{"compound": "FeCoNi", "space_group": "Imm2", "system": "(100) surface, 6.2 Å film", "method": "GGA-PBE", "work function [eV]": 4.3}
{"compound": "CuPt-ordered InGaSb2", "space_group": "R3m", "system": "(11-20) surface, 6.7 Å film", "method": "LDA", "work function [eV]": 4.7}